DFT results

formula & symmetry & case & theory & remark & result \\
\hline
hexagonal gallium nitride & - & substitutional iron impurity at the gallium site neighboring a missing gallium atom, charge-state-specific ground-state geometry & r2SCAN meta-GGA & the spin is unsure; not checked against measurements & defect relaxation volume in charge state -1 at E$_F$ = E$_{VBM}$ 1.9 Å^3; Ω$_{rel}$ for q = -1 with E$_F$ at the conduction-band minimum -3.8 Å^3; strain derivative of the defect formation energy, dE_f/dε, for biaxial tension in the (001) plane, q = -1, E$_F$ at the VBM -1 meV/%; lowest slope of formation energy vs. tensile strain among defect orientations, uniaxial stress along [100], charge -1, Fermi level at the valence band maximum -8 meV/%; max. dE_f/dε over orientations (uniaxial stress ∥ [100], tensile ε > 0, q = -1, E$_F$ = E$_{VBM}$) 6 meV/% \\
diamond cubic Si & Fd-3m & Au on Si's site next to a vacancy of Si, in its lowest form at each charge & r2SCAN meta-GGA & - & defect relaxation volume in charge state -1 at E$_F$ = E$_{VBM}$ -31.8 Å^3; Ω$_{rel}$ for q = -1 with E$_F$ at the conduction-band minimum -29.0 Å^3; strain derivative of the defect formation energy, dE_f/dε, for biaxial tension in the (001) plane, q = -1, E$_F$ at the VBM 243 meV/%; lowest slope of formation energy vs. tensile strain among defect orientations, uniaxial stress along [110], charge -1, Fermi level at the valence band maximum 51 meV/%; max. dE_f/dε over orientations (uniaxial stress ∥ [110], tensile ε > 0, q = -1, E$_F$ = E$_{VBM}$) 177 meV/% \\